DFT results

## ordered Hf0.5Zr0.5SiO4 (Imm2)
DFT-HSE06 results
calculated electronic band gap: 4.82 eV

## Pb2SO5 (C2/m), In_{Pb} (5-fold site), x_In = 25%
DFT-r2SCAN results
M_tot per cell: 1 Bohr magnetons
largest local spin magnetic moment μ_spin: 0.445 Bohr magnetons